DFT results

indium(III) phosphide (InP), complex of a Mg atom occupying an In lattice site and a missing P atom, charge +1, spin 1/2, about C3v symmetry, nucleus: P with 4 In at 2.55 to 2.56 Å, 6.29 Å from the atom with the most spin, mean of 3 alike
functional: HSE06
remark: this charge is never the stable one; the isotropic part lacks core polarization
isotropic ³¹P hyperfine coupling constant: 11.5 MHz
³¹P dipolar HFC A_dip (A∥ = A_iso + 2A_dip): 2.71 MHz

amorphous In2O3, O atom (bonded to 3 In at 2.10 to 2.11 Å), defect-free, quenched sample 7
functional: LAK on r²SCAN geometries
remark: such values missed their lab check; a learned potential made the glass
¹⁷O quadrupolar coupling constant C_Q: 3.89 MHz